DFT results

## Al-doped Ge (Fd-3m, 2.0×10²⁰ cm⁻³, 0.463 at.% substitutional Al), r2SCAN cell size and shape kept as before doping, periodically spaced neutral dopants, local point group -43m
r2SCAN results
remark: not checked against measurements
mean nearest-neighbor distance of Al: 2.451 Å
displacement of Al from the lattice site: 0.00 Å
mean nearest-neighbor distance of the replaced atom in the undoped host: 2.458 Å

## β-Ga2O3 (C2/m) with Al on 2.5% of the Ga sites (9.5×10²⁰ cm⁻³), periodic array of neutral dopants, site beside 6 O, at the undoped r2SCAN lattice, site symmetry m
r2SCAN results
remark: not checked against measurements; another form is close in energy, and other methods may prefer it
mean nearest-neighbor distance of Al: 1.933 Å
shortest nearest-neighbor distance of Al: 1.879 Å
longest nearest-neighbor distance of Al: 2.001 Å
displacement of Al from the lattice site: 0.03 Å
mean nearest-neighbor distance of the replaced atom in the undoped host: 1.998 Å
mean linear lattice strain if the cell were freed: -0.115 %

## Si3Ge (P-4m2) doped with aluminum to 1.9×10²⁰ cm⁻³ (1.56% of the germanium sites), atomically ordered alloy, regular array of charge-neutral dopants, local symmetry -42m, undoped lattice constants from r2SCAN
r2SCAN results
remark: not checked against measurements
mean nearest-neighbor distance of Al: 2.417 Å
displacement of Al from the lattice site: 0.00 Å
mean nearest-neighbor distance of the replaced atom in the undoped host: 2.396 Å

## 3C-SiC (F-43m) with Al on 3.7% of the Si sites (1.8×10²¹ cm⁻³), periodic array of neutral dopants, at the undoped r2SCAN lattice, site symmetry -43m
r2SCAN results
remark: not checked against measurements
mean nearest-neighbor distance of Al: 1.969 Å
displacement of Al from the lattice site: 0.00 Å
mean nearest-neighbor distance of the replaced atom in the undoped host: 1.887 Å

## 3C-SiC (F-43m) containing 1.5×10²¹ cm⁻³ of substitutional Al_C (3.12% of the C sublattice), r2SCAN cell size and shape kept as before doping, periodically spaced neutral dopants, local point group -43m
r2SCAN results
remark: not checked against measurements
mean nearest-neighbor distance of Al: 2.199 Å
displacement of Al from the lattice site: 0.00 Å
magnetic moment per dopant: 1 μB
mean nearest-neighbor distance of the replaced atom in the undoped host: 1.887 Å

## hexagonal SiC (4H, P6₃mc) containing 3.8×10²⁰ Al atoms/cm³ in place of 0.781% of the Si atoms, periodic array of neutral dopants, site beside 4 C (hexagonal), at the undoped r2SCAN lattice, site symmetry 3m
r2SCAN results
remark: not checked against measurements; another form is close in energy, and other methods may prefer it
mean nearest-neighbor distance of Al: 1.975 Å
shortest nearest-neighbor distance of Al: 1.972 Å
longest nearest-neighbor distance of Al: 1.976 Å
displacement of Al from the lattice site: 0.01 Å
mean nearest-neighbor distance of the replaced atom in the undoped host: 1.888 Å
mean linear lattice strain if the cell were freed: 0.044 %

## heavily doped β-Ga2O3 (C2/m) in which Al occupies 1.67% of the Ga positions (N_Al = 6.3×10²⁰ cm⁻³), periodic array of neutral dopants, site beside 6 O, at the undoped r2SCAN lattice, site symmetry m
r2SCAN results
remark: not checked against measurements; another form is close in energy, and other methods may prefer it
mean nearest-neighbor distance of Al: 1.932 Å
shortest nearest-neighbor distance of Al: 1.877 Å
longest nearest-neighbor distance of Al: 2.000 Å
displacement of Al from the lattice site: 0.02 Å
mean nearest-neighbor distance of the replaced atom in the undoped host: 1.998 Å
mean linear lattice strain if the cell were freed: -0.077 %